When RuNiLaRaO6 (No. 82) is calculated with r2SCAN+U, the number of 5d electrons per lanthanum atom in filled states is 1.1, the occupied La 5d band centre relative to the VBM is -3.21 eV, the number of 4f electrons per lanthanum atom in filled states is 0.2, the occupied La 4f band centre relative to the VBM is -2.30 eV, the number of 3d electrons per nickel atom in filled states is 8.2 and the occupied Ni 3d band centre relative to the VBM is -3.41 eV. We ran r2SCAN+rVV10 on C8H12BClN4Se2Zn (No. 2) and found that its number of 2p electrons per nitrogen atom in filled states is 3.3, its occupied N 2p band centre relative to the VBM is -6.50 eV, its number of 1s electrons per hydrogen atom in filled states is 0.7, its occupied H 1s band centre relative to the VBM is -6.10 eV, its number of 4p electrons per selenium atom in filled states is 4.4 and its occupied Se 4p band centre relative to the VBM is -2.31 eV. We ran r2SCAN on K6Na14MgTl18 (Pm-3) and found that its number of 3p electrons per potassium atom in filled states is 6.0, its occupied K 3p band centre relative to the VBM is -15.62 eV, its number of 6s electrons per thallium atom in filled states is 1.5, its occupied Tl 6s band centre relative to the VBM is -6.00 eV, its number of 6p electrons per thallium atom in filled states is 2.2 and its occupied Tl 6p band centre relative to the VBM is -1.68 eV. We ran r2SCAN on Al2Ga4Sc3 (No. 12) and found that its number of 3d electrons per scandium atom in filled states is 2.0, its DOS-weighted average of E − EF over occupied Sc 3d states is -1.89 eV, its number of 4s electrons per gallium atom in filled states is 1.0, its DOS-weighted average of E − EF over occupied Ga 4s states is -7.37 eV, its number of 4p electrons per gallium atom in filled states is 2.4 and its DOS-weighted average of E − EF over occupied Ga 4p states is -3.40 eV.